Computed values

Formula	Symmetry	System	Theory	Remark	Result
strontium tin oxide (Sr₃Sn₂O₇)	Cmcm	Si on the Sn site, 12.5% Si-doped	DFT-HSE06	-	length of lattice vector a 20.37 Å; b-axis length 5.718 Å; c-axis lattice parameter 5.664 Å; mean distance between the dopant and its 6 nearest neighbours 1.854 Å; volumetric strain based on volume per atom -2.738 %
magnesium scandium oxide (Mg₂Sc₆O)	Fm-3m	Ni on the Mg site, site fraction 1/8	DFT-r2SCAN	-	length of lattice vector a 9.031 Å; mean distance between the dopant and its 12 nearest neighbours 3.090 Å; volumetric strain based on volume per atom -2.132 %
scandium titanium arsenide (ScTi₃As₂)	I4mm	-	DFT-r2SCAN	-	length of lattice vector a 3.741 Å; c-axis lattice parameter 14.49 Å
Hf₃TiS₅Se₃	Cm	Sb on the Se site (next to 2 Hf and 1 Ti), site fraction 1/9	r²SCAN+D3(BJ)	-	length of lattice vector a 12.52 Å; b-axis length 7.220 Å; c-axis lattice parameter 6.050 Å; mean distance between the dopant and its 3 nearest neighbours 2.893 Å; volumetric strain based on volume per atom 0.658 %
La2NiGa8	Cmmm	-	DFT-PBEsol	-	length of lattice vector a 6.108 Å; b-axis length 6.119 Å; c-axis lattice parameter 11.35 Å
nickel platinum bismuth oxide (NiPtBi₂O₈)	P2/m	Zr on the Bi site, site fraction 1/4	DFT-r2SCAN	-	length of lattice vector a 4.639 Å; b-axis length 6.574 Å; c-axis lattice parameter 4.673 Å; mean distance between the dopant and its 6 nearest neighbours 2.097 Å; volumetric strain based on volume per atom -1.698 %
Hf₆FeIn₂ intermetallic	P-62m	Zn on the In site, site fraction 1/6	DFT-r2SCAN	-	length of lattice vector a 7.963 Å; c-axis lattice parameter 3.338 Å; mean distance between the dopant and its 11 nearest neighbours 3.031 Å; volumetric strain based on volume per atom -1.358 %
rubidium cobalt selenide (Rb₂CoSe₂)	Ibam	-	DFT-HSE06	not the ground state	length of lattice vector a 7.234 Å; b-axis length 13.74 Å; c-axis lattice parameter 6.584 Å